DFT results

* La4Rh7Ga6(100) surface (Im-3m): r2SCAN meta-GGA E_surf 1.34 J m⁻²